Computed values

At the PBEsol level, hexagonal CoAl (space group P6₃/mmc) shows a net magnetization of 0.28 μB per atom.
At the revPBE+U level, a (010) slab of orthorhombic TiCrO₄ (space group Cmmm) (d_slab = 13.0 Å) shows a net magnetization of 0.33 μB per atom.